Compound; Symmetry; System; Theory; V/N [Å3/atom]
SnSi3; Pmmn; -3% uniaxial strain along [010]; GFN1-xTB (tight binding); 23.9
La2Pb2S3OCl2; Pm; -; SevenNet-0+D3(BJ) (machine-learned potential); 29.3
RbHS; Cmcm; at 3 GPa, started as Cmcm; PET-OMat-S (machine-learned potential); 22.4
Ti2IrSi2; Immm; -; AM05; 14.5
TiRh7; Fm-3m; -; LDA; 13.4
HfTaB4; Pmmm; -; r²SCAN; 9.5
Cu2AlGaTe4; I-4; -; PET-OMat-S (machine-learned potential); 28.1
InAl2P2Bi; I-4m2; -; PET-OMat-S (machine-learned potential); 26.4